Simulation summary

Within PBEsol ΔSCF on r2SCAN+rVV10 geometries, a surface W atom (bonded to 10 W, and to F of the adsorbate; level with the adsorbate-free surface's top heavy atom; one of 5 alike) beside reacted SF4 (split into S (on W) and 4 × F (on W)) on bare W(110) slab (areal coverage of 0.88 per square nanometer) (remark: its lab check passed, but had no case like this; other products may be lower) is found to have a W 4f7/2 BE (vs. EF, one-point calibration to experiment) of 31.36 eV and a W 4f7/2 binding energy shift relative to the substrate peak of -0.03 eV.